Calculated properties

RPBE gives the (110) facet of tetragonal Fe4Co5 (space group I4/mmm, No. 139) (remark: on (110), next to Co and Fe) a dissociative chemisorption energy of H2O with fragments on neighbouring sites at the RPBE level of -0.76 eV.

RPBE gives the (011) surface of NiPtGe2 (space group P21/m) (remark: on (011), O next to Ge, H to Ni and Pt) a dissociative chemisorption energy of H2O with fragments on neighbouring sites at the RPBE level of -0.13 eV.

RPBE predicts that the (01-18) facet of rhombohedral Ti3MnCo4 (space group R-3m, No. 166) (remark: on (01−18), O next to Co, Mn and Ti, H to Co and Ti) has a dissociative chemisorption energy of H2O with fragments on neighbouring sites at the RPBE level of -1.82 eV.

RPBE gives the (131) surface of Ti5WC6 (space group C2/m) (remark: on (131), O next to Ti, H to C) a dissociative chemisorption energy of H2O with fragments on neighbouring sites at the RPBE level of -0.20 eV.

RPBE predicts that the (100) facet of tetragonal Fe3Co4Al (space group P4/mmm, No. 123) (remark: on the FeCo side of (100), next to Co and Fe) has a dissociative chemisorption energy of H2O with fragments on neighbouring sites at the RPBE level of -0.69 eV.

RPBE gives the (111) facet of tetragonal MgHfIn2 (space group P4/mmm, No. 123) (remark: on (111), next to Hf and Mg) a dissociative chemisorption energy of H2O with fragments on neighbouring sites at the RPBE level of -1.61 eV.

RPBE predicts that the (100) facet of monoclinic Nb2NiAs (space group P2_1/m, No. 11) (remark: on (100), next to Nb and Ni) has a dissociative chemisorption energy of H2O with fragments on neighbouring sites at the RPBE level of -0.80 eV.

RPBE predicts that the (001) facet of orthorhombic Nb7B4C4 (space group Immm, No. 71) (remark: on (001), O next to Nb, H to C) has a dissociative chemisorption energy of H2O with fragments on neighbouring sites at the RPBE level of 0.13 eV.

RPBE gives the (0001) surface of Ti3Al (space group P63/mmc) (remark: on (0001), O next to Ti, H to Al and Ti) a dissociative chemisorption energy of H2O with fragments on neighbouring sites at the RPBE level of -2.22 eV.